Simulation summary

crystal & system & method & remark & result \\
\hline
gaseous Al(tBu)3⁻ & doublet, anion of: tris(tert-butyl)aluminium & ωB97X-D3(BJ) & - & distance from the aluminum centre to a ligand carbon atom 2.066 Å; θ(C–Al–C) 112 degrees \\
gaseous AlMeF2⁺ & doublet, cation of: difluoro(methyl)aluminium & ωB97X-D3(BJ) & - & aluminum–carbon distance 2.217 Å; distance from the aluminum centre to a ligand fluorine atom 1.608 Å; C–Al–F angle 106 degrees; θ(F–Al–F) 147 degrees \\
gaseous AlEt3 & - & PBE0-D3(BJ) & - & Al-C bond length (central atom to ligand) 1.967 Å; IAO charge on the central Al 1.12 e; Bader charge of the central Al atom 2.27 e \\
transition state of the gas-phase ligand exchange Rh(C2H4)2Cp + AlCl3 → Rh(C2H4)2Cl + AlCpCl2 & step 1 of the 2-step path with 2S+1 = 1 & ωB97X-D3(BJ) & - & Al–C distance (bond formed in the reaction) 2.03 Å; Mayer bond order of the new Al–C bond made by the reaction 0.79 \\
reactant complex of the gas-phase ligand exchange Ir(EtCp)(chd) + Al(CH3)3 → Ir(CH3)(chd) + Al(EtCp)(CH3)2 & singlet; chd: 1,3-cyclohexadiene & ωB97X-D3(BJ) & - & Al–C distance (bond formed in the reaction) 2.99 Å; Mayer bond order of the new Al–C bond made by the reaction 0.12 \\
protolytic elimination of CH$_{4}$ from Al(CH$_{3}$)$_{2}$Cl + N$_{2}$H$_{4}$ to form Al(NH$_{2}$NH)(CH$_{3}$)Cl in the gas phase & - & ωB97X-D3(BJ) & - & distance between the Al and C atoms of the reacting bond in the first reactant 1.94 Å; BO_Mayer(Al–C) of the reacting bond in reactant 1 1.10; Al Hirshfeld charge (first reactant) 0.58 e; internuclear distance of the reacting H–N bond in the second reactant 1.02 Å; Mayer bond order of the reacting H-N bond in the second reactant 0.99 \\
product complex of the vapor-phase ligand redistribution AlH(CH$_{3}$)$_{2}$ + AlI$_{3}$ → AlH(CH$_{3}$)I + Al(CH$_{3}$)I$_{2}$ & multiplicity = 1 & ωB97X-D3(BJ) & - & Al–C distance (bond formed in the reaction) 1.93 Å; Mayer bond order of the new Al–C bond made by the reaction 1.17 \\
prereaction complex for the ligand exchange Al(CH$_{3}$)$_{2}$Cl(g) + AlH$_{3}$(g) → AlH(CH$_{3}$)Cl(g) + AlH$_{2}$(CH$_{3}$)(g) & multiplicity = 1 & ωB97X-D3(BJ) & - & Al–C distance (bond formed in the reaction) 4.03 Å; Mayer bond order of the new Al–C bond made by the reaction 0.00 \\
gaseous AlMe(OAc)⁺ & singlet, cation of: (acetato)(methyl)aluminium & ωB97X-D3(BJ) & - & distance from the aluminum centre to a ligand carbon atom 1.898 Å; distance from the aluminum centre to a ligand oxygen atom 1.821 Å; C–Al–O angle 144 degrees; θ(O–Al–O) 73 degrees \\
gaseous AlMe(NH2)2 & - & PBE0-D3(BJ) & - & Al-C bond length (central atom to ligand) 1.948 Å; Al-N bond length (central atom to ligand) 1.773 Å; IAO charge on the central Al 1.24 e; Bader charge of the central Al atom 2.40 e \\
gaseous AlMe2(OEt) & name: ethoxodimethylaluminium & ωB97X-D3(BJ) & - & distance from the aluminum centre to a ligand carbon atom 1.944 Å; aluminum–oxygen distance 1.703 Å; θ(C–Al–C) 124 degrees; smallest ∠(C–Al–O) 117 degrees; largest carbon–aluminum–oxygen bond angle 119 degrees \\
transition state of the gas-phase ligand exchange Pt(MeCp)(CH3)3 + AlCl3 → Pt(CH3)3Cl + Al(MeCp)Cl2 & step 1 of the 2-step path with 2S+1 = 1 & ωB97X-D3(BJ) & - & Al–C distance (bond formed in the reaction) 2.09 Å; Mayer bond order of the new Al–C bond made by the reaction 0.62 \\
intermediate of the gas-phase ligand exchange Rh(MeCp)(chd) + AlH3 → RhH(chd) + AlH2(MeCp) & singlet, with both the old and the new bonds; chd: 1,3-cyclohexadiene & ωB97X-D3(BJ) & - & Al–C distance (bond formed in the reaction) 2.03 Å; Mayer bond order of the new Al–C bond made by the reaction 1.05 \\
the transition state of the gas-phase ligand exchange InCp + Al(CH3)3 → In(CH3) + Al(CH3)2Cp & singlet path & ωB97X-D3(BJ) & - & d(Al–C) of the forming bond 2.26 Å; Mayer bond order of the developing aluminum–carbon bond 1.97 \\
reactant complex of the gas-phase reaction Al(CH3CH(CH3)O)(CH3)2 + Si(OH)2(OSiH3)2 → Al(OSi(OH)(OSiH3)2)(CH3CH(CH3)O)(CH3) + CH4 & singlet; second reactant: a molecular model of a geminal silanol; surface modeled: silica & ωB97X-D3(BJ) & - & Al–C separation for the bond that undergoes scission in the reaction 1.96 Å; Mayer bond order for the aluminum–carbon bond that undergoes cleavage in the reaction 1.10; H–O separation for the bond that undergoes scission in the reaction 0.97 Å; Mayer bond order for the hydrogen–oxygen bond that undergoes cleavage in the reaction 0.90; Al–O distance (bond formed in the reaction) 1.97 Å; Mayer bond order of the new Al–O bond made by the reaction 0.50 \\
gas-phase transition state [Al(CH$_{3}$)$_{3}$···SiF(OH)(OSiH$_{3}$)$_{2}$]‡ leading to Al(OSiF(OSiH$_{3}$)$_{2}$)(CH$_{3}$)$_{2}$ + CH$_{4}$ & singlet path; second reactant: a molecular model of a silanol beside a fluoride; surface modeled: silica & ωB97X-D3(BJ) & - & breaking aluminum–carbon bond distance 2.10 Å; Mayer bond order of the breaking Al–C bond 0.74; breaking hydrogen–oxygen bond distance 1.14 Å; Mayer bond order of the breaking H–O bond 0.49; d(Al–O) of the forming bond 1.93 Å; Mayer bond order of the developing aluminum–oxygen bond 0.52 \\
gaseous Al(CF3)Cl & name: chloro(trifluoromethyl)aluminium & ωB97X-D3(BJ) & - & aluminum–carbon distance 2.052 Å; aluminum–chlorine distance 2.094 Å; C–Al–Cl angle 113 degrees \\
gaseous AlMe2(NHMe)⁻ & doublet, anion of: dimethyl(methylamido)aluminium & ωB97X-D3(BJ) & the ion is at best metastable & distance from the aluminum centre to a ligand carbon atom 2.001 Å; aluminum–nitrogen distance 1.848 Å; θ(C–Al–C) 115 degrees; smallest ∠(C–Al–N) 109 degrees; largest carbon–aluminum–nitrogen bond angle 111 degrees \\
gaseous AlMe3⁻ & doublet, anion of: trimethylaluminium (TMA) & ωB97X-D3(BJ) & the ion is at best metastable & distance from the aluminum centre to a ligand carbon atom 2.013 Å; θ(C–Al–C) 110 degrees \\
the gas-phase ligand exchange Pt(CH3)3Cp + AlH3 → PtH(CH3)3 + AlH2Cp & - & ωB97X-D3(BJ) & - & r(Al–C) for the bond formed in the second product 2.23 Å; Mayer bond index for the Al-C bond formed in the second product 1.88; net charge on Al in the second product from Hirshfeld population analysis 0.40 e \\
gaseous AlMe(NMe3)⁺ & doublet, cation of: methyl(trimethylamine)aluminium & ωB97X-D3(BJ) & - & distance from the aluminum centre to a ligand carbon atom 1.945 Å; aluminum–nitrogen distance 2.020 Å; C–Al–N angle 111 degrees \\
gaseous AlEt3(thf) & thf: tetrahydrofuran & PBE0-D3(BJ) & - & Al-C bond length (central atom to ligand) 1.989 Å; Al-O bond length (central atom to ligand) 1.980 Å; IAO charge on the central Al 1.05 e; Bader charge of the central Al atom 2.35 e \\
the reactant complex of the gas-phase ligand exchange Ni(CH2CHCH2)Cp + AlH(CH3)2 → NiHCp + Al(CH2CHCH2)(CH3)2 & singlet & ωB97X-D3(BJ) & - & Al–C distance (bond formed in the reaction) 3.64 Å; Mayer bond order of the new Al–C bond made by the reaction 0.00 \\
reactant complex of the gas-phase reaction Al(CH3CH(CH3)O)(CH3)2 + SiH3OSiOSiH3 → Al(Si(CH3)(OSiH3)2)(CH3CH(CH3)O)(CH3) & singlet; second reactant: a molecular model of a twofold Si, which is a silylene; surface modeled: silica & ωB97X-D3(BJ) & - & Al–C separation for the bond that undergoes scission in the reaction 1.95 Å; Mayer bond order for the aluminum–carbon bond that undergoes cleavage in the reaction 1.13; Al–Si distance (bond formed in the reaction) 3.19 Å; Mayer bond order of the new Al–Si bond made by the reaction 0.06; Si–C distance (bond formed in the reaction) 4.03 Å; Mayer bond order of the new Si–C bond made by the reaction 0.00 \\
product complex of the gas-phase ligand exchange Ru(C2H5)Cp(CO)2 + AlCl3 → RuCpCl(CO)2 + Al(C2H5)Cl2 & multiplicity = 1 & ωB97X-D3(BJ) & - & Al–C distance (bond formed in the reaction) 1.94 Å; Mayer bond order of the new Al–C bond made by the reaction 1.05 \\
the reactant complex of the gas-phase ligand exchange Si(CH3)4 + AlCl3 → SiCl(CH3)3 + Al(CH3)Cl2 & singlet & ωB97X-D3(BJ) & - & Al–C distance (bond formed in the reaction) 2.31 Å; Mayer bond order of the new Al–C bond made by the reaction 0.42 \\
transition state for Al(CH$_{3}$)$_{3}$ + Si(NH$_{2}$)$_{4}$ → Al(CH$_{3}$)$_{2}$(NH$_{2}$) + Si(CH$_{3}$)(NH$_{2}$)$_{3}$ in the gas phase & singlet path; second reactant: a molecular model of an amino group; surface modeled: silicon nitride & ωB97X-D3(BJ) & - & breaking aluminum–carbon bond distance 2.08 Å; Mayer bond order of the breaking Al–C bond 0.68; breaking silicon–nitrogen bond distance 1.92 Å; Mayer bond order of the breaking Si–N bond 0.78; d(Al–N) of the forming bond 1.93 Å; Mayer bond order of the developing aluminum–nitrogen bond 0.64 \\
prereaction complex for the ligand exchange Al(CH$_{3}$)$_{2}$Cl(g) + Al(C$_{2}$H$_{5}$)$_{3}$(g) → Al(C$_{2}$H$_{5}$)(CH$_{3}$)Cl(g) + Al(C$_{2}$H$_{5}$)$_{2}$(CH$_{3}$)(g) & multiplicity = 1 & ωB97X-D3(BJ) & - & Al···C separation for the longer bond made in the reaction 3.75 Å; Al–C bond order (Mayer) for the longer of the bonds formed in the reaction 0.00 \\
gaseous Al(iPr)3 & - & PBE0-D3(BJ) & - & Al-C bond length (central atom to ligand) 1.978 Å; IAO charge on the central Al 1.09 e; Bader charge of the central Al atom 2.26 e \\
reactant complex of the gas-phase ligand exchange Ir(EtCp)(chd) + AlH3 → IrH(chd) + AlH2(EtCp) & singlet; chd: 1,3-cyclohexadiene & ωB97X-D3(BJ) & - & Al–C distance (bond formed in the reaction) 2.89 Å; Mayer bond order of the new Al–C bond made by the reaction 0.17 \\
gaseous AlMe2(O2CH)⁻ & doublet, anion of: (formato)dimethylaluminium & ωB97X-D3(BJ) & the ion is at best metastable & distance from the aluminum centre to a ligand carbon atom 1.994 Å; distance from the aluminum centre to a ligand oxygen atom 1.822 Å; θ(C–Al–C) 111 degrees; smallest ∠(C–Al–O) 116 degrees; largest carbon–aluminum–oxygen bond angle 117 degrees; θ(O–Al–O) 76 degrees \\
transition state for conversion of Al(CH$_{3}$)$_{3}$ and CH$_{3}$OH into Al(CH$_{3}$O)(CH$_{3}$)$_{2}$ and CH$_{4}$ by homogeneous vapor-phase protonolysis & singlet PES & ωB97X-D3(BJ) & - & breaking aluminum–carbon bond distance 2.14 Å; Mayer bond order of the breaking Al–C bond 0.66; breaking hydrogen–oxygen bond distance 1.18 Å; Mayer bond order of the breaking H–O bond 0.49; d(Al–O) of the forming bond 1.89 Å; Mayer bond order of the developing aluminum–oxygen bond 0.59 \\